Simulation summary

| crystal | symmetry | system | functional | remark | result |
|---|---|---|---|---|---|
| hcp Sn | P63/mmc | - | DFT-LDA | - | density of states at the Fermi level 0.508 states/eV per atom; mean Fermi velocity 12.49 10⁵ m/s |
| Ti2Fe4SnC | P4/mmm | -3.6% biaxial strain parallel to (100) | DFT-LDA | - | density of states at the Fermi level 0.147 states/eV per atom; energy relative to the unstrained cell 38.78 meV/atom; mean in-plane stress, positive in tension -17.01 GPa |
| Si2CGe | R3m | - | revPBE | - | density of states at the Fermi level 0.215 states/eV per atom; mean Fermi velocity 7.196 10⁵ m/s |
| Ba2TiRuO6 | Fm-3m | - | DFT (PBE) | - | density of states at the Fermi level 0.234 states/eV per atom; spin polarisation near the Fermi level -99.92 %; largest spin moment on one atom 1.351 μB |
| 1T-rhodium ditelluride | P-3m1 | - | DFT-LDA | - | density of states at the Fermi level 0.531 states/eV per atom; mean Fermi velocity 6.652 10⁵ m/s |
| rock-salt scandium monophosphide | - | - | DFT (PBEsol) | - | density of states at the Fermi level 0.126 states/eV per atom; shear modulus (Hill average) 67.57 GPa; Young's modulus (Hill average) 166.8 GPa; elastic constant C11 241.7 GPa; elastic constant C12 35.76 GPa; elastic constant C44 50.64 GPa |
| TiTaNi2Al4 | Pmm2 | - | DFT (PBEsol) | - | density of states at the Fermi level 0.658 states/eV per atom |
| WSO6 | P4/mmm | - | SCAN | - | density of states at the Fermi level 0.528 states/eV per atom |
| TlP (thallium phosphide) | - | two-dimensional (2D) nanosheet | DFT (PBE) | - | density of states at the Fermi level 0.452 states/eV per atom |
| ordered Sn0.5Ge0.5 | P6_3mc | P = 1 GPa | r2SCAN meta-GGA | - | density of states at the Fermi level 0.008 states/eV per atom |
| FeMoPBi | P3m1 | - | DFT (PBEsol) | - | density of states at the Fermi level 1.008 states/eV per atom; mean Fermi velocity 2.223 10⁵ m/s; spin polarisation near the Fermi level -50.65 %; largest spin moment on one atom 1.297 μB |
| Cu5As | R32 | - | WC | - | density of states at the Fermi level 0.340 states/eV per atom |
| TiWAl | P-6m2 | P = 7.5 GPa | DFT (PBE) | - | density of states at the Fermi level 0.432 states/eV per atom; mean Fermi velocity 5.248 10⁵ m/s |
| Sn2Si3Ge4C | P3m1 | - | DFT (PBEsol) | doubtful: the k-mesh, or the interpolation on it, may be too coarse | density of states at the Fermi level 0.255 states/eV per atom |
| Sr2IrNiO6 | I4/m | P = 16 GPa | DFT (PBE) | doubtful | density of states at the Fermi level 0.323 states/eV per atom; spin polarisation near the Fermi level 24.24 %; largest spin moment on one atom 1.555 μB |
| delta′-niobium(III) nitride | P6_3/mmc | P63/mmc before relaxation | DFT (PBEsol) | - | density of states at the Fermi level 0.202 states/eV per atom; mean Fermi velocity 4.583 10⁵ m/s |
| Pb2ZrTaO6 | Fm-3m | - | DFT-LDA | - | density of states at the Fermi level 0.418 states/eV per atom |
| TiMoAl6 | P4/mmm | uniaxial [001] strain of +2% | r2SCAN meta-GGA | - | density of states at the Fermi level 0.264 states/eV per atom |
| Fe3NiO | Pm-3m | - | r2SCAN meta-GGA | - | density of states at the Fermi level 0.773 states/eV per atom; spin polarisation near the Fermi level -80.34 %; largest spin moment on one atom 2.572 μB |
| In2SbBi | P4mm | P = 1.5 GPa | DFT-LDA | - | density of states at the Fermi level 0.288 states/eV per atom |
| Pr2NiTiO6 | Fm-3m | P = 8 GPa | DFT (PBEsol) | - | density of states at the Fermi level 2.281 states/eV per atom; spin polarisation near the Fermi level 82.37 %; largest spin moment on one atom 2.032 μB |
| Ni6BSi2 | P-62m | - | DFT (PBEsol) | - | density of states at the Fermi level 0.453 states/eV per atom |
| PdPtGeSi | Pm | at 2.5 GPa | r2SCAN meta-GGA | - | density of states at the Fermi level 0.241 states/eV per atom |
| ordered Hf0.6Zr0.4N | C2/m | uniaxial [001] strain of -0.8% | DFT (PBE) | - | density of states at the Fermi level 0.310 states/eV per atom; energy relative to the unstrained cell 1.016 meV/atom; uniaxial stress, positive in tension -3.544 GPa |
| TiCo | P4/nmm | - | DFT (PBEsol) | - | density of states at the Fermi level 1.046 states/eV per atom; mean Fermi velocity 2.058 10⁵ m/s; spin polarisation near the Fermi level -17.62 %; largest spin moment on one atom 1.037 μB |
| PtTi3GeSi3 | Pm | - | DFT (PBE) | - | density of states at the Fermi level 0.689 states/eV per atom |
| AuAgSn2 | Imm2 | - | DFT-LDA | - | density of states at the Fermi level 0.333 states/eV per atom |
| LaNbSi2 | Pmn2_1 | lattice parameters set to ScNbSi2 values | DFT (PBE) | - | density of states at the Fermi level 0.439 states/eV per atom |
| CeZr3 | Pm-3m | - | DFT-LDA | - | density of states at the Fermi level 1.931 states/eV per atom; mean Fermi velocity 3.043 10⁵ m/s |
| AuCoSn2 | Imm2 | - | DFT (PBEsol) | - | density of states at the Fermi level 0.526 states/eV per atom |
| NiCuAl | P3m1 | - | DFT (PBEsol) | - | density of states at the Fermi level 0.498 states/eV per atom; mean Fermi velocity 5.223 10⁵ m/s |
| Mg6LaCu | Amm2 | P = 1.5 GPa | DFT (PBEsol) | - | density of states at the Fermi level 0.380 states/eV per atom |